First-principles data

## hexagonal gallium(III) sulfide (P61), +2% equibiaxial strain in (11-20), other strain components zero
PET-OMat-S (machine-learned potential) results
strain energy per atom: 4.619 meV/atom
mean in-plane normal stress in the tension-positive convention: 1.534 GPa

## TlInS (Cmcm), -2.4% equibiaxial strain in (001), other strain components zero
PET-OMAD-S (machine-learned potential) results
strain energy per atom: 8.286 meV/atom
mean in-plane normal stress in the tension-positive convention: -2.222 GPa